First-principles data

| Crystal | Symmetry | Case | Functional | Remark | ²⁷Al isotropic hyperfine coupling constant [MHz] | ²⁷Al dipolar hyperfine coupling b (A_∥ = a_iso + 2b) [MHz] |
|---|---|---|---|---|---|---|
| wurtzite aluminum nitride | P6₃mc | Zn_Al–Zn_Al pair, charge +1, spin 3/2, about Cs symmetry, nucleus: Al with 4 N at 1.87 to 1.91 Å, 1.91 Å from the atom with the most spin, mean of 2 alike, the lower in isotropic coupling's size of 2 such | r²SCAN on HSE06 geometries | the isotropic part lacks core polarization | -6.96 | 0.30 |